When the (100) surface of SrZnSnSe4 (Ama2) is calculated with r²SCAN+rVV10, the surface energy per unit area is 0.53 J/m^2. We ran DFT-r2SCAN on orthorhombic La2Pd4Ga3 (Cmce, orthorhombic) and found that its bulk modulus K is 102 GPa. We ran DFT-r2SCAN on orthorhombic Hf2TiCo2Si3 (Cmcm, orthorhombic) and found that its formation energy is -0.79 eV per atom. We ran r²SCAN+rVV10 on rhombohedral CdAlSbTe (R3m, rhombohedral) and found that its bulk modulus K is 42 GPa. When the (110) surface of AgCdGaTe3 (I-42d) (against: water) is calculated with r²SCAN+rVV10, the IE (semilocal DFT) is 5.19 eV and the semi-local DFT electron affinity (EA) is 4.32 eV. We ran r²SCAN+rVV10 on hexagonal pentatitanium trisilicide (Ti5Si3) (P6_3/mcm, hexagonal) and found that its Wulff shape elongation is 1, its Wulff shape flatness is 1.142, its area fraction of the dominant facet family in the Wulff shape is 31 %, its average surface energy γ_avg of the Wulff particle is 2.50 J/m^2, its formation energy E_f of 5 nm NPs is -0.524 eV per atom and its ECS sphericity is 0.97. We ran DFT-r2SCAN on the monoclinic Hf2CuAs (10-1) surface (P2_1/m, monoclinic) and found that its work function φ is 4.26 eV. When the monoclinic Sr4IrZn3 (101) surface (Pm, monoclinic) is calculated with DFT-r2SCAN, the surface energy per unit area is 0.49 J/m^2.